Formula; Space group; Case; Functional; Workfunction [eV]; experimental value
(102) SrRh2Bi2 surface; P4/nmm; -; DFT (r2SCAN); 3.52; -
Fe2Co; I4/mmm; (116) surface; DFT (r2SCAN); 4.13; -
(021) CuPd3O4 surface; Cmmm; -; r²SCAN+rVV10; 5.22; -
(10-12) Li2Hg surface; P6_222; -; DFT (r2SCAN); 2.94; -
(01-12) Al3Si2 surface; R-3m; -; DFT (r2SCAN); 4.20; -
Y3SiSe2; Immm; (010) surface; DFT (r2SCAN); 2.62; -
Mn5FeAs4; C2/m; (10-1) surface; DFT (r2SCAN); 4.62; -
(12-38) Ti2WRe5 surface; R-3m; -; DFT (r2SCAN); 4.25; -
(110) WTc3 surface; P4_2/mmc; -; DFT (r2SCAN); 4.22; -
(201) rutile chromium dioxide surface; -; -; DFT (r2SCAN); 6.32; -
(211) OsIr2Al2Ge5 surface; I4/mmm; -; DFT (r2SCAN); 4.52; -
(210) HoScNi surface; Pnma; treated as non-magnetic; DFT (r2SCAN); 3.38; -
(201) Ta2Os4ZnSn surface; P4/mmm; -; DFT (r2SCAN); 4.53; -
(01-13) silicon carbide surface; P-3m1; -; DFT (r2SCAN); 5.27; SiC (phase not stated): work function 3.5 eV (thermionic emission)
(10-12) Cr2B5 surface; P-3m1; -; DFT (r2SCAN); 4.87; -
(110) TiMnFeSi surface; F-43m; -; DFT (r2SCAN); 4.46; -
(301) SmReCo surface; Imma; -; DFT (r2SCAN); 3.29; -
(105) Sn2SbAs3 surface; Immm; -; DFT (LDA); 4.61; -
(101) BeGeP2 surface; Pmma; -; DFT (r2SCAN); 4.94; -
(10-12) Zr4BeB7 surface; P6/mmm; -; DFT (r2SCAN); 3.74; -
Mg4Hg2Si; P4/mmm; (112) surface; DFT (r2SCAN); 3.96; -
(013) Sc7Ti4N12 surface; P-1; -; DFT (r2SCAN); 2.95; -
Ti4Ta2C5; C2/m; (10-1) surface; DFT (r2SCAN); 3.76; -
(100) half-Heusler MgAuSn surface; -; -; DFT (r2SCAN); 4.28; -
(0001) CaZr2N3 surface; P-3m1; -; DFT (r2SCAN); 3.25; -
(221) LaPd surface; Pm-3m; -; DFT (r2SCAN); 2.68; -
(100) ErNbRuOs surface; F-43m; -; DFT (r2SCAN); 3.68; -
C11b NbSi2; I4/mmm; (102) surface; DFT (r2SCAN); 4.57; NbSi2 (P6222): work function 4.2 eV
(201) U2Cr2C3 surface; C2/m; treated as non-magnetic; DFT (PBEsol); 3.77; -
(310) PtGa5 surface; I4/mcm; -; DFT (r2SCAN); 4.49; -
(211) NbCuGa2 surface; P4/mmm; -; DFT (r2SCAN); 4.31; -
(211) Nb6AlSn surface; Pm-3; -; DFT (PBEsol); 3.99; -